Computed values

Ca1 Pt1 Sb1 (space group Pnma), Sb-site Bi, substitution level 1/8 | v2-sregTM | density of states within about 0.4 eV of the Fermi energy: 0.387 states/eV per atom
ordered NbPtS3Te0.5Se0.5 (space group Cm) | HSE06+D3(BJ) | density of states within about 0.4 eV of the Fermi energy: 0.181 states/eV per atom | ΔE_mix vs. Pm NbPtS3Se and Pm NbPtS3Te: -7.385 meV/atom
Sc2ZnAl3 (space group Pmm2), neutral Zn vacancy, 36-atom cell | DFT-HSE06 | density of states within about 0.4 eV of the Fermi energy: 0.420 states/eV per atom
Au6 Cr1 In1 (space group P4/mmm), Cr-site Co, substitution level 1/4 | DFT-PBEsol (remark: not the ground state) | density of states within about 0.4 eV of the Fermi energy: 0.503 states/eV per atom | spin polarization near the Fermi level: -14.79 % | cell spin magnetic moment: 13.47 μ_B | maximum local spin moment: 3.707 μ_B
Al1 Co1 Si1 (space group F-43m) | HSE12 | density of states within about 0.4 eV of the Fermi energy: 0.445 states/eV per atom
Cr1 Hf1 Pt6 (space group P4/mmm), neutral Pt vacancy (next to 2 Cr, 2 Hf and 8 Pt), 32 atoms/cell | DFT-PBEsol | density of states within about 0.4 eV of the Fermi energy: 0.837 states/eV per atom | spin polarization near the Fermi level: 54.89 % | cell spin magnetic moment: 11.24 μ_B | maximum local spin moment: 2.999 μ_B
Al1 Hf5 Sn2 (space group C2/c), neutral Sn-on-Al antisite defect, 32 atoms/cell | HSE12s | density of states within about 0.4 eV of the Fermi energy: 0.619 states/eV per atom
PdSe2 (space group Pa-3), Sb substituting for Pd, 1 in 8 | TASK | density of states within about 0.4 eV of the Fermi energy: 0.510 states/eV per atom